{"compound": "stibioclaudetite (SbAsO3)", "space_group": "P2_1/c", "system": "lead-for-antimony substitution, 1 of 8 replaced", "method": "MVS", "computed largest energy gap near the Fermi level [eV]": 3.263, "computed highest occupied to lowest unoccupied eigenvalue gap [eV]": 0.400}
{"compound": "In8PAs7", "space_group": "Cm", "method": "HSE06", "computed largest energy gap near the Fermi level [eV]": 0.463, "computed highest occupied to lowest unoccupied eigenvalue gap [eV]": 0.463}
{"compound": "Pt3Cu2", "space_group": "P4/m", "system": "(110) surface, 17.2 Å film", "method": "r2SCAN+SOC", "remark": "doubtful: it includes the strain energy of another functional's geometry", "γ_surf [J m⁻²]": 2.08}
{"compound": "InGaPSb(100) surface", "space_group": "Pmm2", "system": "10.5 Å thick layer", "method": "r2SCAN+rVV10", "computed direct gap E_g,dir [eV]": 0.737}